Crystal; Space group; Method; Result; expt.
wurtzite GaN; #186; GFN1-xTB (tight binding); bulk modulus K 97 GPa; bulk modulus = 188 GPa (hexagonal)
HfSn2O6; #139; HSE06@PBE; computed E_g 2.18 eV; -